free-standing α-Al2O3(01-12) slab (corundum, R-3c) with 8 cation layers, orientation given for a 4.8 × 4.8 × 13.0 Å bulk cell, uncapped film at its equilibrium in-plane lattice constants, areas referred to the as-cut film by LDA on r²SCAN+rVV10 geometries (remark: not checked against measurements) → surface energy per unit area (mean of both faces) 2.02 J/m^2, energy relative to the bulk α (corundum, R-3c) phase 383.9 meV per cation, absolute value of the vacuum-level discontinuity across the film 0.00 eV
substrate-free HfO2 film with a thickness of 6 cation layers, cut parallel to the (100) plane of the polar Pca21 crystal, 25 Å² surface cell with 2 O chemisorbed on each side in a peroxide configuration, polar along [001] by LDA on r²SCAN+rVV10 geometries (remark: not checked against measurements) → surface energy per unit area (mean of both faces, relative to the crystal and free O2 at 0 K) 1.84 J/m^2, E_rel w.r.t. monoclinic P21/c bulk and O2(g) at 0 K 533.4 meV per cation, bulk energy difference ΔE, parent phase minus monoclinic (P21/c) phase 48.6 meV per cation, energy of the peroxide-bearing film minus that of the bare film and the O2 consumed, per added O -0.053 eV, absolute value of the vacuum-level discontinuity across the film 0.00 eV
vacuum-separated Hf0.5Zr0.5O2 (-111) slab containing 2 cation layers and constructed from the monoclinic structure (space group P21/c), Hf planes alternating with Zr planes, no capping or adsorbates by r²SCAN on r²SCAN+rVV10 geometries (remark: not checked against measurements) → surface energy per unit area (mean of both faces) 1.17 J/m^2, ΔE_tot w.r.t. the bulk P21/c phase 799.8 meV per cation, absolute value of the vacuum-level discontinuity across the film 0.05 eV
vacuum-separated ZrO2 (111) slab containing 5 cation layers and constructed from the monoclinic structure (space group P21/c), O → NH substitution, 2 per 49 Å² on each side by r²SCAN on r²SCAN+rVV10 geometries (remark: not checked against measurements) → surface energy per unit area (mean of both faces, relative to the crystal and free NH3 and H2O at 0 K) 2.00 J/m^2, E − E_ref (ref.: bulk monoclinic P21/c with isolated NH3 and H2O at 0 K) 616.0 meV per cation, total-energy change per substitution of NH for O on the bare film, with uptake of NH3 and release of H2O (negative when energetically favoured) 1.013 eV
Rh2Si(111) surface [#62], outer planes as cut: Rh/Si/Si/Rh at depths of 0.0/0.1/0.3/0.9 Å, axes: 5.5 × 3.9 × 7.4 Å by r²SCAN+rVV10//rev-vdW-DF2 (remark: not checked against measurements) → surface energy per unit area 2.61 J/m^2
platinum dialuminide(221) surface [#225], outer planes as cut: Pt/Al2/Pt/Al2 at depths of 0.0/0.5/1.0/1.5 Å by r²SCAN+rVV10//rev-vdW-DF2 (remark: not checked against measurements) → surface energy per unit area (at mid-range chemical potentials) 1.92 J/m^2
Mo3Al(111) surface [#223], outer planes as cut: Mo3/Al/Mo3/Al at depths of 0.0/0.7/1.4/2.1 Å by optB88-vdW//rev-vdW-DF2 (remark: not checked against measurements) → surface energy per unit area (at mid-range chemical potentials) 3.36 J/m^2
cobalt disilicide(110) surface, CaF2 type, unreconstructed, vicinal of (111), intact Si-Co-Si terrace layer, lowest-energy edge (PBEsol, midpoint μ), min. CN = 6 at Co, stoichiometric by r²SCAN+rVV10 on rescaled PBEsol geometries (remark: not checked against measurements) → surface energy per unit area 2.20 J/m^2
a free-standing (101) film of 6 cation layers cut from rutile (P42/mnm) GeO2, 2×1 cell, with 1 NH3 taken up on each face per 46 Å² cell by one-shot HSE06 on r²SCAN+rVV10 orbitals and geometries (remark: not checked against measurements) → surface energy per unit area (mean of both faces, relative to the crystal and free NH3 at 0 K) 1.12 J/m^2, formation energy from bulk rutile (P42/mnm) and free NH3 molecules at 0 K 270.4 meV per cation, E_ads per NH3 on the clean slab (negative if exothermic) -1.388 eV
PtSi [Pnma], (011) surface, outer planes as cut: Pt2/Pt2/Si2/Si2 at depths of 0.0/0.4/1.2/2.2 Å, axes: 5.7 × 3.6 × 6.0 Å by optB88-vdW//rev-vdW-DF2 (remark: not checked against measurements) → surface energy per unit area (at mid-range chemical potentials) 1.65 J/m^2
(10-10)-cut slab of B4 (wurtzite, P63mc) GaN with 6 cationic layers and vacuum on both sides, 2×1 in-plane cell, uptake of 3 HF per face per 33 Å² by r²SCAN+rVV10 (remark: not checked against measurements) → surface energy per unit area (mean of both faces, relative to the crystal and free HF at 0 K) -0.97 J/m^2, energy relative to bulk wurtzite (P63mc) and isolated HF at 0 K -166.4 meV per cation, E_ads per HF on the clean slab (negative if exothermic) -2.106 eV
β-Ga2O3(001) slab in vacuum (6 cation layers, bulk space group C2/m), indexed on a 12.2 × 3.0 × 5.8 Å cell, 2×1 cell, with 2 × (O replaced by NH) on each face per 37 Å² cell by LDA on r²SCAN+rVV10 geometries (remark: not checked against measurements) → surface energy per unit area (mean of both faces, relative to the crystal and free NH3 and H2O at 0 K) 1.85 J/m^2, energy relative to the bulk β (C2/m) phase and free NH3 and H2O at 0 K 358.8 meV per cation, total-energy change per substitution of NH for O on the bare film, with uptake of NH3 and release of H2O (negative when energetically favoured) 0.180 eV